First-principles data

The initial uptake of tricarbonyl(trimethylenemethane)ruthenium after the inhibitor aniline (100 Pa; a layer with a one-molecule gap in each cell wherever it stays) on clean Co(0001) compared with amorphous SiO₂ with an OH density of 4.1 nm⁻² (10 Pa precursor partial pressure) was studied in transition-state theory on optB88-vdW//r²SCAN+rVV10 (no better than guessing on published processes) (remark: r2SCAN+rVV10 missed its lab check on sticking probabilities; first steps on ideal surfaces, not a film's selectivity; one patch of a glass that a learned potential made; the reference surface relaxed to a lower form; the slab has a lower form; this approach missed its lab check on selectivity; uptake on Co(0001) is rough), where its log10 of the relative uptake rate on Co(0001) versus SiO₂ at 150 °C equals 4.6.